ordered K₀.₇₅Na₀.₂₅F [Pm-3m, cubic] / LDA (remark: doubtful: it includes the strain energy of another functional's geometry) / ΔH_mix relative to NaF (Fm-3m) and KF (Fm-3m): 50.74 meV/atom